Computed values

formula, space group, functional, density of states within about 0.2 eV of the Fermi level [states/eV per atom]
trigonal HfZrNbN3, "P3m1, #156", SCAN, 0.330